Calculated properties

- tetragonal SnO, Re atom occupying a Sn lattice site: DD-RSH-CAM (remark: an unsure finite-size correction; this method missed its lab check on levels) zero phonon line (electron capture at charge +1) 0.30 eV, relaxation energy (electron capture at charge +1) 0.30 eV, mean phonon energy (electron capture at charge +1) 46 meV, lower bound on the Huang Rhys factor (electron capture at charge +1) 6.6, classical barrier to nonradiative capture (electron capture at charge +1) 0.00 eV
- amorphous Y2Si2O7, reaction Si-O + H2O → Si-OH + H-O of one molecule with one Si-O bond, at one 1.64 Å bond picked as typical, with the attacked Si bonded to 4 O, and the leaving O to 1 Si and 2 Y at angles of 97° and 124° to the bond: rev-vdW-DF2 on r2SCAN+rVV10 geometries (remark: the same calculation in r2SCAN+rVV10 missed its lab check on reaction energies; a learned potential made the glass; other bonds change too; the search is unsure in glasses with a metal) reaction energy (from the free gas and the empty glass, negative if favourable) 0.47 eV
- the reaction Hf(N(CH3)2)2(NH2)* → Hf(N(CH3)2)2(NH)* + H* on Hf/N-terminated HfN(100): r2SCAN+rVV10//rev-vdW-DF2 (remark: the same calculation in rev-vdW-DF2 missed its lab check; the program warned about an electronic state; the barrier may be too low, as DFT didn't follow the whole path) activation barrier from the adsorbed reactant 0.84 eV
- the reaction chain-C6* → CCCC* + C2* on Al/Ir-terminated IrAl(110), chain-C6: a chain of bare carbon atoms: optB88-vdW//rev-vdW-DF2 (remark: not checked against measurements) reaction energy (each species adsorbed separately) -0.17 eV
- amorphous SiO2 with 4.1 OH per nm², reaction O-H* + SiH2(NEt2)2 → O-SiH(NEt2)2* + H2 (first ligand exchange), 1.45 nm² cell: HSE06-D3(BJ)//r2SCAN+rVV10 (remark: one patch of a glass that a learned potential made) calculated gap of the thin slab with its surface states (before the step) 7.32 eV, highest occupied level of the slab (before the step, relative to vacuum) -9.09 eV, lowest unoccupied level of the slab (before the step, relative to vacuum) -1.78 eV, calculated gap of the thin slab with its surface states (at the transition state) 4.62 eV, calculated gap of the thin slab with its surface states (after the step, with any gaseous product gone) 4.78 eV, highest occupied level of the slab (after the step, with any gaseous product gone, relative to vacuum) -6.06 eV
- Ge(111) covered by 1 ML Cl (one per top Ge atom), etch step (*Ge)GeCl3 → *GeCl + GeCl2(g) (GeCl2 leaving; once the site has reacted with 2 HCl), surface unit cell of 1.25 nm²: r2SCAN+rVV10 (remark: not checked against measurements; includes the strain of a crowded layer) reaction energy (to the adsorbed products, before desorption) -0.32 eV
- N on O's site in amorphous In-Ga-Zn oxide (In:Ga:Zn = 2:1:2), at an O site originally bonded to Ga at 1.82 Å, In at 2.17 Å, In at 2.27 Å, In at 2.31 Å, Fermi level at the conduction band minimum, against ½N2 and ½O2: HSE06 (relaxed in HSE06) (remark: a learned potential made the glass; not checked against measurements, and a related check on crystals missed; one site in one model) formation energy (charge 0) 4.74 eV, formation energy (charge -1) 3.42 eV
- am-InGaZnO4, 12 O atoms (those within 4 Å of the defect) at interstitial H (charge -1; as H on metal; nearest metals Ga at 1.7 Å, Zn at 1.7 Å, Zn at 2.8 Å, Ga at 3.1 Å and Zn at 3.2 Å): DFT-r2SCAN (remark: not checked against measurements; a learned potential made the glass; usually not the lowest form at this charge; without the cell's charged background, about 0.2 eV higher per unit of positive charge) mean initial-state O 1s binding-energy shift (relative to the same atoms without the defect) -0.12 eV
- alpha-alumina, interstitial Zr diffusion, path: the lowest for long-range travel along one line, charge +2: DFT-HSE06 (remark: not checked against measurements) migration barrier 2.79 eV
- non-crystalline SiOCN with 11 atom % H (represented by Si40O40N18C10H14), one NO molecule: transition-state theory on r2SCAN+rVV10 (remark: not checked against measurements; the glass is a bond-switching model; the search can miss sites where the gas takes an electron or reacts; may hold only below about 10^5 Pa; uncertain by an order of magnitude or more; a real film may be far more permeable; in some cells the top is approximate, as no saddle converged, or the gas only turns or shifts at the saddle) log10 of the permeability in mol/(m s Pa) (dilute gas, 25 °C, median over 5 cells) -22.6
- 4H-silicon carbide, B_C, 4H structure, k site of the C sublattice, defect charge -1, 1e20 defects per cm³, phonon-carrier scattering excluded, isotropic average: PBEsol (partly with r2SCAN force constants) + T-matrix and Boltzmann transport (remark: the same calculation in r2SCAN missed its lab check on dopants that give free carriers; the defect's scattering is probably a little low; the change in the bonds probably reaches beyond the atoms calculated) lattice thermal conductivity at 300 K (free paths limited by boundaries to 20 nm) 30.2 W/(m K), lattice thermal conductivity at 300 K (free paths limited by boundaries to 100 nm) 83.7 W/(m K), lattice thermal conductivity at 300 K (free paths limited by boundaries to 1000 nm) 205 W/(m K)
- ZnSe (space group F-43m), slip by 1/2[1-10] on (111), in the shuffle set, under 2% tensile biaxial strain in the plane: LDA on r2SCAN geometries (remark: not checked against measurements) unstable stacking fault energy (relaxed only along the normal) 892 mJ/m²